DFT results

formula  symmetry  case  functional  remark  result
elementary step N2H4* → 2 NH2* over Mo(321) in the presence of 1.8 coadsorbed acac ligands per nm²  -  1.67 nm² cell, acac: acetylacetonate  r²SCAN+rVV10//rev-vdW-DF2  the same calculation in rev-vdW-DF2 missed its lab check on clean surfaces' barriers; the layer has a lower arrangement that the search missed; the clean surface's cell may differ in width  energy of the transition state less that on the clean surface, both relative to the gas 0.10 eV
amorphous InGaZnO_x (In/Ga/Zn molar ratio 1/2/1)  -  O atom (of a hydroxyl; neighbours Ga at 1.88 Å (which has 4 O), In at 2.11 Å (4 O); H at 1.005 Å; 1.0 Å from the defect) at interstitial H (charge +1; as a hydroxyl; nearest metals Ga at 2.4 Å, Ga at 2.5 Å, In at 2.6 Å, Ga at 2.7 Å and In at 3.0 Å), 1 eV broadening, energy scale calibrated to ZnO's measured peak  LAK with a full core hole on r²SCAN geometries  such values missed their lab check; a learned potential made the glass  onset of the O K-edge absorption (where the cross-section reaches 0.25 Mb) 533.61 eV; centroid of the O K-edge absorption (over 528 to 548 eV) 539.77 eV; peak energy of the O K-edge absorption (1st of 2 peaks) 534.7 eV; peak energy of the O K-edge absorption (2nd of 2 peaks) 539.3 eV
amorphous-phase Ga₂O₃  -  Ga atom (bonded to 4 O and 1 H; to 4 O without the defect; 1.89 Å from the defect) at interstitial H (charge -1; as H on metal; nearest metals Ga at 1.7 Å, Ga at 1.9 Å, Ga at 2.8 Å, Ga at 3.2 Å and Ga at 3.3 Å)  r²SCAN  such values missed their lab check; a learned potential made the glass; usually not the lowest form at this charge  quadrupole coupling C_Q of ⁷¹Ga 11.1 MHz; field-gradient asymmetry η 0.19
zinc-blende aluminium phosphide  No. 216  Ni interstitial defect, neutral  r²SCAN + T-matrix  not checked against measurements; rough, as an atom is too loosely held to be harmonic  lowest resonant phonon-scattering frequency (sharp or broad, from the scattering phase shifts) 1.4 THz
amorphous Ga-Zn-O with Ga:Zn = 2:1  -  O atom (bonded to 2 Ga and 1 Zn; 2.81 Å from the defect) at an O vacancy (charge +2; the missing O was bonded to 3 Ga; nearest metals Ga at 2.3 Å, Ga at 2.4 Å, Ga at 2.7 Å, Zn at 2.9 Å and Ga at 3.1 Å)  HSE06 on r²SCAN geometries  such values missed their lab check; a learned potential made the glass; includes a lasting rearrangement of the glass; the sign means little, as η is near 1  quadrupole coupling C_Q of ¹⁷O 3.49 MHz
α-quartz germania  No. 152  complex formed by P replacing Ge and Y replacing Ge, charge +1, spin 1/2, about C1 symmetry, nucleus: Ge with 4 O at 1.73 to 1.81 Å, 1.81 Å from the atom with the most spin  r²SCAN on HSE06 geometries  a lower, rearranged state exists; the isotropic part lacks core polarization  isotropic ⁷³Ge hyperfine coupling a 20.0 MHz; axial ⁷³Ge hyperfine coupling b (A∥ = a + 2b) 0.45 MHz
Rh(acac)3 adsorbed on Rh(211) precovered with 5.6 NH per nm²  -  1.78 nm² cell, acac: acetylacetonate  rev-vdW-DF2  this method missed its lab check on clean surfaces  adsorption energy (negative if bound) -1.36 eV
reaction NiCp(NO)* → Ni(Cp)* + NO* on Si-terminated NiSi2(111) precovered with 5.2 I per nm²  -  1.15 nm² cell  RPBE//rev-vdW-DF2  -  energy of the transition state relative to the gas-phase reactant 1.77 eV
α-cristobalite SiO2(101) with 4.9 single silanols per nm²  -  reaction O-SiH3* + glycol → O-SiH2(OCH2CH2OH)* + H2 (co-reactant's ligand exchange; following O-H* + SiH3(NiPr2) → O-SiH3* + HNiPr2; the grafted Si is bonded to one O of the surface), 1.63 nm² cell  transition-state theory on r²SCAN+rVV10  this method missed its lab check on barriers; a higher saddle may lie on the way  log10 of the rate constant of crossing the barrier in s⁻¹ (from the adsorbed state, 400 °C) 2.3
amorphous In-Ga oxide (In:Ga = 1:2)  -  Ga atom (bonded to 4 O; 3.59 Å from the defect) at an O vacancy (charge 0; the missing O was bonded to 2 In and 1 Ga; nearest metals In at 1.8 Å, Ga at 1.8 Å, In at 2.5 Å, Ga at 3.6 Å and Ga at 3.6 Å)  HSE06 on r²SCAN geometries  such values missed their lab check; a learned potential made the glass  quadrupole coupling C_Q of ⁷¹Ga 20.5 MHz
free-standing (101) slab of nonpolar orthorhombic (Pbcn) Hf₀.₅Zr₀.₅O₂ with 8 cation layers  -  indexed on a 4.9 × 5.7 × 5.2 Å cell, Hf and Zr in alternate planes, with 2 H2O taken up on each face per 41 Å² cell  r²SCAN+rVV10  not checked against measurements; it may have no barrier to the lower form; sensitive to the arrangement of H; only metastable  mean cation Bader charge in cation layer 7 (counted from the face with the higher vacuum level) 2.69 e; mean cation Bader charge in cation layer 8 (counted from the face with the higher vacuum level) 2.65 e
NH₂O⁻ attack on cluster-modeled low-k organosilicate (Si(OH)₂F-CH₃) in water with Si-C bond rupture  -  3 further explicit waters, etchant at 1 mol/L, associative path  PBE0-D3(BJ)/SMD//B3LYP-D4  this method missed its lab check  Gibbs energy of the product complex relative to the separated reactants (25 °C) -96.7 kJ/mol